First-principles data

| crystal | space group | functional | maximum site-projected spin moment [μB] |
|---|---|---|---|
| Li2CuMn3O8 | R-3m, no. 166 | RPBE | 2.720 |